{"formula": "Ir on AlP(001)", "xc": "r2SCAN with HSE06 band edges", "remark": "this method failed a lab check: a barrier's change between two contacts on one III–V crystal; this method failed a lab check: a barrier's change between two nitrides or other such compounds on Si or Ge", "Schottky barrier height for electrons [eV]": 0.606, "Schottky barrier height for holes [eV]": 1.65}
{"formula": "hexagonal GaS(0001)/hexagonal Sc2O2S(0001), fit 2", "xc": "r2SCAN+rVV10", "ideal work of separation (W_sep) [J/m2]": 0.265, "minimum atom–atom distance between film and substrate [Å]": 3.11, "dipole potential step across the interface [eV]": -0.0316}
{"formula": "TiSi2 on an In2AsP(001) substrate", "xc": "r²SCAN", "interfacial energy [J/m2]": 1.24}
{"formula": "Al on amorphous Al2O3", "xc": "r²SCAN", "remark": "a learned potential made the glass", "metal work function after separation from the dielectric [eV]": 4.17, "work of separation W_sep without relaxation [J/m2]": 1.59}